gaseous Si(CH2tBu)Cl3⁻ (doublet, anion of: trichloro(neopentyl)silane) was studied in ωB97X-D3(BJ), where its net atomic charge of silicon in the Hirshfeld scheme equals 0.17 e, its Hirshfeld charge on the neopentyl ligand equals -0.26 e, its least positive Hirshfeld partial charge among the chlorine atoms equals -0.34 e, its highest Hirshfeld charge on any Cl atom equals -0.24 e, its Hirshfeld spin population on the Si atom equals 0.55 and its Hirshfeld spin population on the neopentyl ligand equals 0.07.
Within ωB97M-V//ωB97X-D3(BJ), the gas-phase dissociation Co(C2H4)2⁺ → Co(C2H4) + C2H4⁺ (remark: not checked against measurements; unsure, as CCSD(T) disagrees; the double hybrid and the other functionals disagree; a ground state's spin is unsure; spin-contaminated) is found to have a 0 K dissociation energy of 6.03 eV.
the surface obtained from bare monoclinic HfO2(-111) by removing 10.7 O per nm² and filling the vacated sites with S (1.31 nm² cell) was studied in HSE06//r2SCAN+rVV10 (remark: a rebuilt layer, which a real surface needn't reach), where its VBM of the upper half of the slab vs. vacuum equals -7.15 eV and its E_LUMO − E_vac for the upper half of the slab equals -4.23 eV.
Within transition-state theory with Eckart tunneling on ωB97M-V//ωB97X-D3(BJ), the gas-phase oxidative addition NbCp(CO)3 + NH3 → NbH(NH2)Cp(CO)3 (remark: this method missed its lab check on rates; may be far slower at low pressure) is found to have a base-10 logarithm of the limiting high-pressure rate constant k_∞ in cm³ molecule⁻¹ s⁻¹ at 100 °C of -18.4, a base-10 logarithm of the limiting high-pressure rate constant k_∞ in cm³ molecule⁻¹ s⁻¹ at 200 °C of -17.5, a base-10 logarithm of the limiting high-pressure rate constant k_∞ in cm³ molecule⁻¹ s⁻¹ at 300 °C of -16.8 and a base-10 logarithm of the limiting high-pressure rate constant k_∞ in cm³ molecule⁻¹ s⁻¹ at 400 °C of -16.3.